quartz (silica) (P3221, No. 154), C-on-Si substitution neighboring a P-on-Si substitution, q = +1, point group C1; r²SCAN; mean C–O distance (defect C to 3 O neighbours) 1.281 Å; shortest P–O bond length at the defect 1.463 Å; total spin magnetic moment 0 μB
single Cu atom on freestanding 1H-phase MoTe2 monolayer with two Te vacancies on opposite faces at nearest sites, at the highest point of the minimum-energy path through the sheet; r2SCAN+rVV10; structural deformation energy of the sheet 2.24 eV
bare Ru(0001), C atom (in C2H6In; bonded to 3 H and In; one of 2 alike) of the adsorbed product of the step InMe3 → InMe2* + Me*, coverage 0.99 per nm²; r2SCAN ΔSCF on r2SCAN+rVV10 geometries (remark: its lab check passed, but had no case like this; the product may have lower forms); C 1s binding energy (referenced to the Fermi level, calibrated to one measured line) 282.81 eV
H adsorbed on clean Ni(111), coverage 28.9 nm⁻², reaction H(g) → H(surface), 0.62 nm² supercell; r2SCAN+rVV10 (remark: this method missed its lab check); average reaction energy from zero to this coverage -2.69 eV
Ba-substituted rocksalt MgO (1 Ba_Mg per 16-f.u. cell), stress-free, space group Im-3m; PBEsol (remark: not checked against measurements); calculated energy band gap 3.72 eV
gas-phase reaction SiH3(OMe) → SiH3 + OMe; r2SCAN-D4//PBE0-D3(BJ) (remark: not checked against measurements); BDE_298 422.6 kJ/mol
reorganized amorphous Si3N4 surface with NH2 and NH terminations after HF adsorption to a coverage of 0.9 nm⁻², 1.16 nm² supercell; r2SCAN+rVV10 (remark: a rebuilt layer, which a real surface needn't reach; from a provisional projection; one patch of a glass that a learned potential made); average F–Si ICOHP of added F bonded to 1 Si -8.74 eV; mean ICOBI per F–Si bond, added F with 1 Si neighbours 0.65
rearranged form of bare β-Ga2O3(010), after replacing 2.9 O per nm² by 2 Br each, reaction O(surface) + Br2(g) → 2 Br(surface) + 1/2 O2(g), 1.37 nm² cell; HSE06//r2SCAN+rVV10 (remark: not checked against measurements; a rebuilt layer, which a real surface needn't reach); average reaction energy from zero to this coverage -0.83 eV
In-doped layered hexagonal AlN (8.33% of cation sites, layers held flat), in-plane lattice fixed to that of wurtzite (0001) at +2% biaxial strain, one Al44In4N48 special quasirandom structure; HSE06 on r2SCAN+rVV10 geometries (remark: this method missed its lab check); calculated energy band gap (counting any defect levels) 4.13 eV
dipolar dissociation (DD) channel e⁻ + YHCl2 → H⁻ + [YCl2]⁺ + e⁻ (gas phase); CCSD(T)//ωB97X-D3(BJ) (remark: not checked against measurements); thermochemical threshold E_th(0 K) 8.94 eV
polar orthorhombic (Pca21) HfO2 with Mg on 6.25% of the cation sites and compensating vacancies on 3.12% of the O sites, (001) film at +2% biaxial strain, one quasi-random Hf30Mg2O62 cell, single domain, axis 1 the long one and 3 along the polarization as counted from fluorite; LDA (remark: not checked against measurements); C44 77 GPa; C55 75 GPa; C66 99 GPa
amorphous phase of InGaZnO4 (270 K/ps quench), In atom (bonded to 6 O; 3.82 Å from the defect) at interstitial H (charge -1; as H on metal; nearest metals In at 1.8 Å, In at 1.9 Å, In at 2.6 Å, Zn at 3.2 Å and In at 3.6 Å); r²SCAN (remark: such values missed their lab check, which had only other elements; a learned potential made the glass; usually not the lowest form at this charge); nuclear quadrupole interaction constant C_Q(¹¹⁵In) -183 MHz; quadrupole asymmetry parameter η 0.56
loss of one F atom from adsorbed AlH3F to the W(110) surface, leaving AlH3* and F*; harmonic transition-state theory on r2SCAN+rVV10//rev-vdW-DF2 (remark: the same calculation in rev-vdW-DF2 missed its lab check on barriers); log10(k_f/s⁻¹) at 200 °C 0.7; log10(k_f/s⁻¹) at 300 °C 2.8; log10(k_f/s⁻¹) at 400 °C 4.3; log₁₀(k_−1/s⁻¹), reverse step, per site with θ = 1 for each reacting adsorbate, T = 300 °C 11.0
gaseous Nb(NtBu)F⁻, quartet, anion of: (tert-butylimido)fluoroniobium; r2SCAN-D4//ωB97X-D3(BJ) (remark: the doublet is spin-contaminated, so the true gap may differ much; a ground state's spin is unsure); ΔE_elec (doublet − quartet) 0.23 eV
SiH2(NHtBu)2 adsorbed on bare rutile SnO2(110), coverage 0.58 per nm², reacted: split into SiC8H21N2 (on O) and H (on O), 1 Si-H and 1 N-H bonds opened and 1 N-H bond formed; r2SCAN+rVV10 (remark: not checked against measurements; electrons probably enter the slab's conduction band, so it's sensitive to the cell and method; depends on the slab's thickness; other products may be lower); reactive adsorption energy from the gas (negative if exothermic) -4.60 eV
isolated neutral P–Cr diatomic system, state: lowest found, energy reference: free atoms; scalar-relativistic PBE0 (remark: not checked against measurements); interatomic potential energy U(r) at r = 1.1 Å 40.22 eV; interatomic potential energy U(r) at r = 1.2 Å 25.58 eV; interatomic potential energy U(r) at r = 1.3 Å 16.06 eV; interatomic potential energy U(r) at r = 1.4 Å 9.610 eV; interatomic potential energy U(r) at r = 1.5 Å 5.248 eV; interatomic potential energy U(r) at r = 1.6 Å 2.345 eV
amorphous In-Ga-O with In:Ga = 1:2, O atom (bonded to 3 Ga at 1.85 to 1.96 Å), quenched structure 1, no defects; r2SCAN with semicore states (remark: such values missed their lab check; a learned potential made the glass); ¹⁷O QCC (C_Q) 4.00 MHz
isolated neutral Ne–Ba diatomic system, state: lowest found, energy reference: free atoms; scalar-relativistic LDA (remark: not checked against measurements); interatomic potential energy U(r) at r = 3.25 Å 0.002 eV; interatomic potential energy U(r) at r = 3.5 Å -0.013 eV
isolated neutral Ba–Au diatomic system, lowest state identified, atoms colliding head-on, vs. initial relative kinetic energy; scalar-relativistic r2SCAN (remark: not checked against measurements); minimum interatomic separation R_min in a collision at 1 eV 2.053 Å; minimum interatomic separation R_min in a collision at 3 eV 1.961 Å; minimum interatomic separation R_min in a collision at 10 eV 1.777 Å; minimum interatomic separation R_min in a collision at 30 eV 1.549 Å; minimum interatomic separation R_min in a collision at 100 eV 1.277 Å; minimum interatomic separation R_min in a collision at 300 eV 1.034 Å
monoclinic hafnia (P21/c, No. 14), interstitial H neighboring interstitial N, energetically preferred configuration in each charge state; HSE06 (remark: not checked against measurements); change in defect formation energy at -1.5% volumetric strain under hydrostatic deformation, charge state +2, Fermi level at the VBM 90 meV; change in defect formation energy at +1.5% volumetric strain under hydrostatic deformation, charge state +2, Fermi level at the VBM -118 meV; change in defect formation energy at -2% biaxial strain in the (001) plane for charge state +2, with the Fermi level at the VBM 199 meV; change in defect formation energy at +2% biaxial strain in the (001) plane for charge state +2, with the Fermi level at the VBM -249 meV; formation energy relative to the unstrained crystal at -1% strain under [100] uniaxial stress, charge +2, Fermi energy at the valence band edge -2 meV; formation energy relative to the unstrained crystal at +1% strain under [100] uniaxial stress, charge +2, Fermi energy at the valence band edge -4 meV
amorphous In-Ga-O with In:Ga = 2:1, Ga atom (bonded to 6 O at 1.91 to 2.12 Å), quenched structure 2, no defects; HSE06 on r2SCAN geometries (remark: such values missed their lab check; a learned potential made the glass; the sign means little, as η is near 1); C_Q(⁷¹Ga) 17.5 MHz
wz-AlN with a cation-site In concentration of 50%, no applied stress, one quasirandom Al24In24N48 supercell, single-domain homogeneous reversal by way of the h-BN-type structure; PBEsol (remark: not checked against measurements); polarization reversal barrier 313.9 meV per formula unit; ΔE(reversed − initial), same dopant site occupancy 1.0 meV per formula unit; half of the polarisation reversal 2P_s along the c-axis 120.2 μC/cm2
tetragonal (P42/nmc) phase of HfO2 with cation-site Ta on 3.12% of cation sites and anion-site N on 1.56% of anion sites, relaxed lattice parameters and positions (zero stress), one Hf31TaO63N SQS, no configurational averaging; PBEsol (remark: not checked against measurements; the tetragonal cell is distorted, and is tetragonal only on average); calculated energy band gap (counting any defect levels) 3.92 eV
amorphous In-Ga-Zn oxide (In:Ga:Zn = 3:2:1), O atom (bonded to 2 In and 1 Ga at 1.94 to 2.07 Å), defect-free, quenched sample 2; r²SCAN (remark: such values missed their lab check; a learned potential made the glass); ¹⁷O QCC (C_Q) 5.86 MHz; quadrupole asymmetry parameter η 0.18
Si4O5N2 on (001)-oriented Si, Si dangling bond (backed by three Si, a model of the Pb1 centre) near the interface, 1.0 Å into the Si from interface 2, total charge 0, reaction: Si-H + H2O → Si-OH + H2; HSE06 + transition-state theory with a kT/h prefactor (remark: one path at one site in one model; the bonds that change differ from those named; the products have a lower arrangement; not checked against measurements); log10 k_r (s⁻¹, ZPE-corrected, T = 125 °C) -1.9; log10 k_r (s⁻¹, ZPE-corrected, T = 400 °C) 4.4
freestanding ZrO2 membrane with (011) faces and 8 cation layers, derived from the polar oIII polymorph (Pca2_1), bulk P ∥ c, clean slab, +/− faces set by P as cut; PBEsol on r2SCAN+rVV10 geometries (remark: not checked against measurements); bulk energy difference ΔE, parent phase minus monoclinic (P21/c) phase 52.3 meV per cation
gas-phase reaction Y(OtBu)3 → Y(OH)(OtBu)2 + Me2C=CH2; transition-state theory on PBE0-D3(BJ) (remark: not checked against measurements); common logarithm of the unimolecular rate coefficient in the high-pressure limit (s⁻¹), 200 °C -16.8; common logarithm of the unimolecular rate coefficient in the high-pressure limit (s⁻¹), 300 °C -11.5; common logarithm of the unimolecular rate coefficient in the high-pressure limit (s⁻¹), 400 °C -7.9
gas-phase DEA reaction CaBr2 + e⁻ → CaBr⁻ + Br; CCSD(T)//ωB97X-D3(BJ) (remark: not checked against measurements); thermochemical threshold E_th(0 K) 3.02 eV
an isolated pair of neutral Ti and V atoms, lowest electronic state found, head-on collision, by centre-of-mass energy; scalar-relativistic PBE0 (remark: not checked against measurements); minimum interatomic separation R_min in a collision at 1 eV 1.501 Å; minimum interatomic separation R_min in a collision at 3 eV 1.427 Å; minimum interatomic separation R_min in a collision at 10 eV 1.295 Å; minimum interatomic separation R_min in a collision at 30 eV 1.120 Å; minimum interatomic separation R_min in a collision at 100 eV 0.894 Å; minimum interatomic separation R_min in a collision at 300 eV 0.691 Å
H-covered Si(001)-2×1 with rebonded SB steps, reaction Si3H8(g) + H* → SiH3* + Si2H6(g) (exchange with a surface group; the molecule's Si atom gives one of its own H atoms to the leaving group, and takes the surface's) at a surface Si atom that is rebonded to a step, 4.73 nm² supercell; transition-state theory on ωB97M-V//r2SCAN+rVV10 with a CCSD(T) cluster correction (remark: not checked against measurements; a lower path may exist); log₁₀ of the rate of crossing the barrier from the gas, per free site, in s⁻¹, at p = 1 Torr and T = 400 °C -10.2; log₁₀ of the rate of crossing the barrier from the gas, per free site, in s⁻¹, at p = 1 Torr and T = 600 °C -7.5; log₁₀ of the rate of crossing the barrier from the gas, per free site, in s⁻¹, at p = 1 Torr and T = 800 °C -5.8; log₁₀ of the rate of crossing the barrier from the gas, per free site, in s⁻¹, at p = 1 Torr and T = 1000 °C -4.6; log10 k_ads→TS (k in s⁻¹) at 400 °C -2.4; log10 k_ads→TS (k in s⁻¹) at 600 °C 1.0
4H-silicon carbide (P63mc, No. 186), Pt-on-Si substitution, at the 2b Wyckoff position with 4 C nearest neighbours, average distance 1.89 Å; HSE06; PL FWHM (300 K, hole capture, initial charge -1) 0.39 eV
molybdenum disilicide (I4/mmm, No. 139), interstitial Si; PBEsol + defect scattering theory (remark: not checked against measurements; only the initial slope, as a whole at.% may add far less; may not be converged with the cell's size; another form has nearly the same energy); isotropic average of the dilute-limit defect resistivity per at.% 157 μΩ cm per at.%